First-principles data

[r2SCAN] OH/H-terminated Si(100)-(2×1) (one of each per dimer, all OH on the same side of the row) after replacement of 3.4 OH per nm² by F, recoil ejection of F from the surface, kick along the outward normal to the F atom, which has 1 F-Si bond to the surface and is outermost, 1.18 nm² cell at 0 K: interatomic distance in the F–Si bond to the surface before momentum transfer = 1.62 Å, Bader effective charge of the struck fluorine atom before momentum transfer = -0.86 e